First-principles data

Q: What does HSE12s give for Ti4Ru5Ga in P4/mmm?
A: The average DOS within approximately ±0.2 eV of the Fermi level is 0.178 states/eV per atom.

Q: What does HSE12s give for the (001) facet of CoPt in P4/nmm (14.4 Å thick) (remark: doubtful: the cells may be in different spin or electronic states, so their differences needn't come from the stated change)?
A: The average DOS within approximately ±0.2 eV of the Fermi level is 0.302 states/eV per atom, the spin polarization around the Fermi energy is -15.21 % and the largest local magnetic moment (spin contribution) is 2.398 μB.

Q: What does HSE06 give for the (100) facet of Zr2Co2Al in P4/mbm (6.9 Å thick)?
A: The average DOS within approximately ±0.2 eV of the Fermi level is 0.509 states/eV per atom.

Task: estimate the HSE06 result for the (110) facet of Sc5RhGa4 in P4/mmm (9.3 Å thick).
Answer: average DOS within approximately ±0.2 eV of the Fermi level 0.535 states/eV per atom

Task: estimate the r2SCAN result for HfNbPd in P4/nmm.
Answer: average DOS within approximately ±0.2 eV of the Fermi level 0.728 states/eV per atom

Task: estimate the PBEsol result for the (100) facet of IrAl3 in Pnma (10.6 Å thick).
Answer: average DOS within approximately ±0.2 eV of the Fermi level 0.470 states/eV per atom

Q: What does LDA give for a 2D sheet of NiTeS in P3m1 (number of layers: 1)?
A: The average DOS within approximately ±0.2 eV of the Fermi level is 0.650 states/eV per atom.

Task: estimate the HSE06 result for MgHf4InN2 in P-6m2.
Answer: average DOS within approximately ±0.2 eV of the Fermi level 0.337 states/eV per atom

Task: estimate the r2SCAN result for the (100) surface of CaLa2As2 in P4/mbm (12.0 Å film).
Answer: average DOS within approximately ±0.2 eV of the Fermi level 0.542 states/eV per atom

Task: estimate the MGGAC result for the (100) surface of BaScSi in P4/nmm (9.5 Å film).
Answer: average DOS within approximately ±0.2 eV of the Fermi level 1.170 states/eV per atom

Q: What does HSE12s give for MgLa2 in Cmcm?
A: The average DOS within approximately ±0.2 eV of the Fermi level is 1.026 states/eV per atom.

Task: estimate the r2SCAN result for the (010) surface of LaRu2AlO6 in Pmn21 (11.1 Å film).
Answer: average DOS within approximately ±0.2 eV of the Fermi level 0.720 states/eV per atom

Task: estimate the PBEsol result for the (11-20) surface of ZrNiCuAl in P-6m2 (6.2 Å film).
Answer: average DOS within approximately ±0.2 eV of the Fermi level 0.872 states/eV per atom

Q: What does r2SCAN give for the (110) surface of BaSr4Ca8 in C2/m (5.2 Å film)?
A: The average DOS within approximately ±0.2 eV of the Fermi level is 1.344 states/eV per atom.

Q: What does r2SCAN give for Hf6NiSe2 in P-62m?
A: The average DOS within approximately ±0.2 eV of the Fermi level is 0.483 states/eV per atom.

Task: estimate the v2-sregTM result for the (110) facet of HfZrMoZn in F-43m (4.7 Å thick).
Answer: average DOS within approximately ±0.2 eV of the Fermi level 1.285 states/eV per atom